Computed values

With vdW-DF2, we obtain for a neutral Cu interstitial in Ag2HgSiSe2Te2 (C2) (32-atom cell, from the pure elements) (remark: doubtful: it includes the strain energy of another functional's geometry) an E_f of 1.68 eV.
With HISS, we obtain for Hf replacing Ta in Ta2V3Rh (P63/mmc) (1 in 12) a density of states within about 0.4 eV of the Fermi energy of 0.595 states/eV per atom.
With DFT (PBEsol), we obtain for the (110) surface of Na5Cl4Br (C2/m) (11.4 Å film) an ionization potential of 6.33 eV.
With DFT (r2SCAN), we obtain for the (110) facet of RuFe2Al3 (P4/mmm) (4.1 Å film) a work function of 4.70 eV.